compound & symmetry & case & theory & remark & result \\
\hline
Ca3SeC3 & P-6m2 & biaxially strained by -1% in the (0001) plane & PBEsol & - & E_strained − E_unstrained 2.174 meV per atom; average of the two in-plane principal stresses (tension taken as positive) -1.784 GPa \\
Rb2ZrClI2Br3 & Fmm2 & - & r2SCAN & - & hole effective mass m_h* harmonically averaged over directions 0.944 m₀; maximum phonon frequency at Γ (simulation cell) 306.3 cm-1 \\
Pb3Sn2Se2Te3 & R3m & - & PET-OMAD-S (machine-learned potential) & - & polycrystalline shear modulus in the Voigt-Reuss-Hill approximation 23.17 GPa; polycrystalline Young's modulus (Hill) 59.08 GPa; elastic modulus C11 73.00 GPa; elastic modulus C12 22.19 GPa; elastic modulus C13 36.03 GPa; elastic modulus C33 59.23 GPa \\
MgZnSe2 & R3m & - & r2SCAN & - & theoretical band gap E_g 2.2 eV \\
CuGeAsTe & R3m & - & PBEsol & without LO-TO splitting & ω_max(Γ) 244 cm-1 \\
SrInB2O6 & R-3 & - & PBEsol & without LO-TO splitting & ω_max(Γ) 1235 cm-1 \\
Ti3MoSi2 & P-3m1 & using the Ti3MoAl2 cell parameters & r2SCAN & - & ρλ figure of merit for c-axis transport 10.29 10⁻¹⁶ Ω m² \\
Ba3Y4O9 & R-3 & - & MACE-MPA-0+D3(BJ) (machine-learned potential) & - & heat of formation -3.4 eV per atom \\